First-principles data

the Sn$_2$Te$_5$ (001) surface in C2/m, no. 12 (terminated by half a plane of Te over Te and Sn) was studied in r2SCAN+rVV10, where its direction-averaged surface stress (tensile positive) equals 0.2 N/m.
Within DFT (r2SCAN), the Cs$_2$TcF$_6$ (0001) surface in P-3m1, no. 164 (terminated by Cs over 3 F) is found to have a direction-averaged surface stress (tensile positive) of 0.0 N/m.
Within DFT (r2SCAN), the UCu$_4$Al$_8$ (110) surface in I4/mmm, no. 139 (terminated by half a plane of Cu over 2 Al) is found to have a direction-averaged surface stress (tensile positive) of 1.1 N/m.
the NbCoB$_2$ (100) surface in Pnma, no. 62 (terminated by half a plane of Co over Nb, B, B, B, B, Nb, 2 Co and Nb) was studied in DFT (r2SCAN), where its direction-averaged surface stress (tensile positive) equals 3.0 N/m.
The (110) surface of rock-salt TmAs in Fm-3m (ending in half a plane of TmAs over TmAs) was studied in DFT (r2SCAN), where its direction-averaged surface stress (tensile positive) equals 0.7 N/m.
Within r2SCAN+rVV10, the SnGeTe$_2$ (010) surface in Pm, no. 6 (terminated by half a plane of SnTe over GeTe) is found to have a direction-averaged surface stress (tensile positive) of 0.1 N/m.
the ScVO$_3$ (001) surface in Pnma, no. 62 (terminated by 2 O over O) was studied in r2SCAN+U, where its direction-averaged surface stress (tensile positive) equals 2.4 N/m.
The (211) surface of Nb in Im-3m (ending in Nb over Nb) was studied in DFT (r2SCAN), where its direction-averaged surface stress (tensile positive) equals 1.6 N/m.
Within DFT (r2SCAN), the SrSnSiS$_4$ (001) surface in P2$_1$/m, no. 11 (terminated by Sn over S) is found to have a direction-averaged surface stress (tensile positive) of -0.1 N/m.
Within DFT (r2SCAN), the ZrCrSi (101) surface in Pnma, no. 62 (terminated by ZrSi over Zr) is found to have a direction-averaged surface stress (tensile positive) of 0.5 N/m.
The (130) surface of BaLaAuTe2S in Cmcm (ending in Au over S) was studied in r2SCAN+rVV10, where its direction-averaged surface stress (tensile positive) equals 0.3 N/m.
Within DFT (r2SCAN), the Ho$_3$Ru$_2$Ge$_3$ (100) surface in Cmcm, no. 63 (terminated by Ho$_3$Ru$_2$Ge$_3$ over Ho$_3$Ru$_2$Ge$_3$) is found to have a direction-averaged surface stress (tensile positive) of 2.3 N/m.
Within DFT (r2SCAN), the (100) surface of Ti3O5 in C2/m (ending in 2 O over 2 Ti) is found to have a direction-averaged surface stress (tensile positive) of -0.6 N/m.
Within r2SCAN+rVV10, the SmTe$_2$ (111) surface in P4/nmm, no. 129 (terminated by Sm over Te) is found to have a direction-averaged surface stress (tensile positive) of 1.5 N/m.
The (100) surface of rutile TaO2 in P42/mnm (ending in O over Ta) was studied in DFT (r2SCAN), where its direction-averaged surface stress (tensile positive) equals -2.0 N/m.
Within r2SCAN+U, the AgCoF$_3$ (11-20) surface in R-3c, no. 167 (terminated by 2 F over F) is found to have a direction-averaged surface stress (tensile positive) of 0.8 N/m.